Simulation summary

hcp Cd in P63/mmc, (0001) surface, 10.6 Å film / PBE (remark: doubtful) / average DOS within approximately ±0.2 eV of the Fermi level 0.223 states/eV per atom
trigonal MgCd$_2$Zn$_5$O$_8$ in P3m1, No. 156, Ga$_\text{Zn}$ (site 2 of 5), site fraction 1/15 / PBEsol / unit cell dimension a 3.300 Å / unit-cell parameter c 21.60 Å / average bond length at the dopant site (4 nearest neighbors) 1.889 Å / relative change in mean atomic volume -0.208 %
orthorhombic germanium diselenide (GeSe$_2$) in Fdd2, No. 43 / PBE / mean atomic volume 33.8 Å³/atom
Hf3TiN4 in Pm-3m, neutral Ti-on-Hf antisite, 32-atom cell / r2SCAN / average DOS within approximately ±0.4 eV of the Fermi level 0.361 states/eV per atom
monoclinic ordered NiSi$_{0.75}$Ge$_{0.25}$ in Pm, No. 6, Zn$_\text{Si}$ (next to 2 Ge and 6 Ni), 16.7% Zn doping / PBEsol / average DOS within approximately ±0.4 eV of the Fermi level 0.270 states/eV per atom
ilmenite-type zinc metastannate(0001) surface, 9.5 Å thick film / PBEsol / ionization potential 7.05 eV
In in I4/mmm, (001) surface, 15.7 Å film / vdW-DF-cx / average DOS within approximately ±0.2 eV of the Fermi level 0.503 states/eV per atom
rhombohedral ZrTiNO in R3m, No. 160, Nb$_\text{Ti}$, 25% Nb doping / r2SCAN / average DOS within approximately ±0.4 eV of the Fermi level 0.395 states/eV per atom